According to r²SCAN, an O–Si defect pair (Oᵢ–Si_In) in bixbyite In₂O₃ (Ia3̄) (charge +1, C1 symmetry, local vibrational mode: the 5th highest of 5 found about its light atoms) (remark: may lie within the host's longitudinal optical band) has a share of the mode's kinetic energy (on an O 1.76 Å from the defect's Si) of 0.10, a share of the mode's kinetic energy (on an O 1.93 Å from the defect's Si) of 0.10, a share of the mode's kinetic energy (on a nearby O) of 0.09, a share of the mode's kinetic energy (on the defect's O) of 0.09, a share of the mode's kinetic energy (on an O 1.72 Å from the defect's Si) of 0.09 and a share of the mode's kinetic energy (on an O 1.47 Å from the defect's O) of 0.08.